Simulation summary

- ordered WS$_{1.25}$Te$_{0.75}$ [Pm], under an applied pressure of 3 GPa: PBE+D3(BJ) conduction-band effective mass 0.43 m₀
- AlAuFeMn [F-43m], at the lattice parameters of MnFeNiAl: PBEsol C12 345.9 GPa, C44 181.4 GPa, highest spin magnetic moment among all atomic sites 2.787 μB, Poisson's ratio (Hill) 0.393
- Cd2Zn2Se3Te [Cm], -3% biaxial strain in the (001) plane: Stillinger-Weber (force field) average volume per atom 25.6 Å3/atom
- AlNaO$_{2}$ [Fd-3m]: PBEsol average volume per atom 15.8 Å3/atom
- InSbSeTe$_{2}$, free-standing 2D crystal, at the lattice parameters of BiSbSeTe$_{2}$: PBE conduction-band effective mass 0.12 m₀
- SnZnO$_{2}$ [P4mm]: vdW-DF2 average volume per atom 19.1 Å3/atom
- Ge$_{2}$As$_{2}$STe$_{4}$ [R3m], under biaxial strain of +1% in the (0001) plane: rev-vdW-DF2 elastic strain energy 1.467 meV per atom, average in-plane stress (tensile positive) 0.896 GPa
- NbTa$_{5}$N$_{6}$ [P-6], -2.4% [11-20] uniaxial strain: PBEsol a-axis length 5.191 Å, lattice constant c 5.816 Å, crystal density 13.46 g/cc, mean distance to the closest neighbouring atom 2.063 Å, minimum first-shell distance around N 2.015 Å, d$_{max}$ from N to its first coordination shell 2.165 Å